With r2SCAN+D3(BJ), we obtain for ordered Bi2S0.5Se1.5Te (space group R3m) an E_form of -0.37 eV/atom.
With PET-OMat-S (machine-learned potential), we obtain for Cu2InLuTe4 (space group P2/m) an E_form of -0.45 eV/atom.
With HSE06, we obtain for Co4Pt3Fe4Mn (space group Pmmm) (remark: doubtful: it relaxed to a cell whose proportions differ from the given one's by over 8%) an E_form of -0.40 eV/atom.
With HSE06, we obtain for Pd2NiSi4 (space group C2/m) an E_form of -0.36 eV/atom.
With WC, we obtain for Cs2CuNiCl6 (space group P-3m1) (remark: doubtful: it includes the strain energy of another functional's geometry) an E_form of -1.21 eV/atom.
With HSE06, we obtain for Au5Al3 (space group Cmmm) (remark: doubtful: it includes the strain energy of another functional's geometry) an E_form of -0.27 eV/atom.
With LDA, we obtain for Co3NiCu2 (space group Amm2) (remark: doubtful: it includes the strain energy of another functional's geometry) an E_form of 0.13 eV/atom.
Calculations on Ge2Se3 (space group R-3) with rev-vdW-DF2 yield an E_form of -0.09 eV/atom.
With optPBE-vdW, we obtain for ordered Hg0.8Mg0.2Se0.8Te0.2 (space group Imm2) an E_form of -0.30 eV/atom.
With WC, we obtain for ordered In0.5Al0.5P0.5Sb0.5 (space group P3m1) an E_form of -0.19 eV/atom.
With r2SCAN, we obtain for Bi3Ca8PO2 (space group Amm2) an E_form of -1.77 eV/atom.
With PBEsol, we obtain for InHf4C2As (space group P-6m2) an E_form of -0.91 eV/atom.
With r2SCAN, we obtain for Ga2Al2Co (space group C2/m) an E_form of -0.20 eV/atom.
With SevenNet-0 (machine-learned potential), we obtain for Hf3Mo2C3N2 (space group I4/mmm) an E_form of -0.91 eV/atom.
With HSE06, we obtain for ZnAu2Nb (space group Fm-3m) (remark: doubtful: it includes the strain energy of another functional's geometry) an E_form of -0.05 eV/atom.
With LDA, we obtain for ordered Sn0.2Si0.8 (space group Imm2) (remark: doubtful: it includes the strain energy of another functional's geometry) an E_form of 0.09 eV/atom.
With LDA, we obtain for Li2Au (space group Pnma) (remark: doubtful: it includes the strain energy of another functional's geometry) an E_form of -0.45 eV/atom.
Calculations on Ce2O2Cl5 (space group Cmmm) with r2SCAN yield an E_form of -2.34 eV/atom.
Calculations on Ag5Cu4Ge2Sb (space group P3m1) with r2SCAN (remark: doubtful: it includes the strain energy of another functional's geometry) yield an E_form of 0.17 eV/atom.
Calculations on FePSe4 (space group C2/m) with LDA (remark: doubtful: it includes the strain energy of another functional's geometry) yield an E_form of -0.20 eV/atom.
Calculations on Ba3GeTe4 (space group P4/mmm) with LDA (remark: doubtful: it includes the strain energy of another functional's geometry) yield an E_form of -1.20 eV/atom.
With LDA, we obtain for BiNS2F6 (space group Cmmm) (remark: doubtful: it relaxed to a cell whose proportions differ from the given one's by over 8%) an E_form of -1.38 eV/atom.
Calculations on CdZn3S3Se (space group P3m1) with PET-OMAD-S (machine-learned potential) yield an E_form of -0.71 eV/atom.
With r2SCAN, we obtain for MgScAlTe4 (space group I-4) an E_form of -0.90 eV/atom.